Simulation summary

1. IrGe2 [Pnnm]: SG4 mean atomic volume 17 A^3/atom
2. HfNi4Ga [Cmmm]: DFT (r2SCAN) D(E) averaged from about 0.2 eV below to about 0.2 eV above EF 0.622 states/eV per atom, intraband plasma frequency ωp (isotropic average) 4.709 eV, directionally averaged resistivity–mean free path product 9.960 10⁻¹⁶ Ω m²
3. SrZn2Ga3 [P6/mmm]: DFT (r2SCAN) c-axis resistivity–mean free path product 10.68 10⁻¹⁶ Ω m²
4. NaInH4 [Cmcm]: PBEsol+SOC (remark: doubtful: it includes the strain energy of another functional's geometry) E_form 0.0 eV atom⁻¹
5. SrAu2P [I-4m2]: DFT (PBEsol) (remark: without LO-TO splitting) highest-frequency Γ mode without LO–TO splitting 327 cm^-1
6. RbCO3 [R-3c], (11-20) in-plane biaxial strain of -2.4%: PET-OMat-S (machine-learned potential) (remark: doubtful: the result may have an error that comes from the set-up or the analysis; without LO-TO splitting) highest-frequency Γ mode without LO–TO splitting 1373 cm^-1
7. Hf2CO [P4/nmm]: DFT (LDA) theoretical energy band gap 0.0 eV
8. Pb2HfO4 [P42/mbc]: DFT (PBEsol) electron effective mass m* 0.50 m_e
9. KBeAs [P-6m2], on the lattice of KBeP: GW (G0W0@r²SCAN) theoretical Eg^dir 1.999 eV
10. AgTaCl6 [R-3], under 1 GPa: LDA (VWN) theoretical energy band gap 1.9 eV
11. Au2AsPO8 [C2], +3.6% strain applied along the [010] axis: DFT (r2SCAN) (remark: without LO-TO splitting) highest-frequency Γ mode without LO–TO splitting 1034 cm^-1
12. Ba2SrIn3Sn3H3 [R3]: PET-OMat-S (machine-learned potential) isotropic shear modulus μ (Hill approximation) 23.13 GPa, aggregate Young's modulus Y (VRH) 56.69 GPa, maximum phonon frequency at Γ (simulation cell) 1062 cm^-1, ΔE_mix vs. P3m1 BaInSnH and P3m1 SrInSnH 0.256 meV atom⁻¹, VRH Poisson's ratio 0.225, polycrystalline longitudinal sound velocity 3.423 km s⁻¹
13. NaRbZnS2 [P3m1]: DFT (PBEsol) (remark: without LO-TO splitting) highest-frequency Γ mode without LO–TO splitting 292 cm^-1
14. Ca4SbCl5 [Immm]: DFT (r2SCAN) mean atomic volume 28 A^3/atom
15. WPtCu [P4/nmm], (110) in-plane biaxial strain of +2%: hybrid DFT (HSE06) theoretical energy band gap 0.0 eV
16. Zr6GaAl [P-6m2]: DFT (PBEsol) C33 187.1 GPa, C44 51.14 GPa, VRH Poisson's ratio 0.316, polycrystalline longitudinal sound velocity 5.014 km s⁻¹, S-wave velocity of the polycrystalline material 2.602 km s⁻¹, Debye temperature (elastic) 318.7 K
17. ScRhNiZn [F-43m]: hybrid DFT (HSE06) bulk modulus B 147 GPa
18. AlAsO4 [Cmmm]: SevenNet-l3i5 (machine-learned potential) (remark: without LO-TO splitting) highest-frequency Γ mode without LO–TO splitting 792 cm^-1
19. Ga5Al2P3Sb4 [R3m], under 4.5 GPa: PET-OMAD-S+D3(BJ) (machine-learned potential) (remark: without LO-TO splitting) highest-frequency Γ mode without LO–TO splitting 465 cm^-1
20. Pb3MgPtTe5 [R3m]: rev-vdW-DF2 theoretical energy band gap 0.0 eV
21. RuNiP [P-62m]: DFT (PBEsol) (remark: without LO-TO splitting) highest-frequency Γ mode without LO–TO splitting 425 cm^-1
22. Mg2Y3Sc [P4/mmm], -3% strain applied along the [100] axis: DFT (PBEsol) D(E) averaged from about 0.2 eV below to about 0.2 eV above EF 1.415 states/eV per atom, elastic strain energy 2.154 meV atom⁻¹, σ_uniaxial (tensile > 0) -0.979 GPa
23. SrMg2NSb [P4/mmm]: DFT (PBEsol) (remark: doubtful: the cell and its end members may not have kept one structure) ΔE_mix vs. Pm-3m Sr3NSb and Pm-3m Mg3NSb 93.33 meV atom⁻¹
24. ordered In0.2Al0.8Sb0.2As0.8 [Imm2]: MACE-MPA-0 (machine-learned potential) isotropic shear modulus μ (Hill approximation) 28.15 GPa, aggregate Young's modulus Y (VRH) 73.91 GPa, VRH Poisson's ratio 0.313, Vickers hardness HV from an empirical formula 4.251 GPa, polycrystalline longitudinal sound velocity 4.982 km s⁻¹, S-wave velocity of the polycrystalline material 2.600 km s⁻¹